Calculated properties

[MS1] RbKLi2Se2 (space group P4mm), +3% biaxial strain in the (110) plane: computed smallest direct gap = 2.930 eV
[HSE06] Pd₃Ag₂AuO₆ (space group #10): volume = 14 Å³ per atom
[r2SCAN-L] Y₂ZnAl (space group #38): density of states within about 0.2 eV of the Fermi level = 1.002 states/eV per atom, mean Fermi velocity = 2.647 10⁵ m/s
[PBEsol] kesterite silver zinc tin sulfide: formation energy = -0.4 eV per atom